[PBEsol ΔSCF on r2SCAN+rVV10 geometries] a-Si3N4 carrying 4.3 F and 4.3 NH per square nanometre, Cl atom (bonded to Hf; one of 4 alike) of intact adsorbed HfCl4, surface coverage 0.86 nm⁻² (remark: not checked against measurements; one small patch, and a learned potential made the glass; the surface is metastable, as it has a lower form): Cl 2p3/2 binding energy shift relative to Cl bonded to Hf in gas-phase HfCl4 = -2.22 eV
[PBEsol ΔSCF on r2SCAN+rVV10 geometries] bare monoclinic HfO2(001), Cl atom (bonded to Ta, and to Hf of the surface; Cl-Ta 2.41 Å, Cl-surface Hf 2.79 Å) of intact adsorbed TaCl5, coverage 0.95 per nm² (remark: not checked against measurements; the surface is metastable, as it has a lower form; at best metastable, as a reacted form is lower): Cl 2p3/2 binding energy shift with respect to the mean Cl bonded to Ta in the free TaCl5 molecule (5 atoms) = -0.78 eV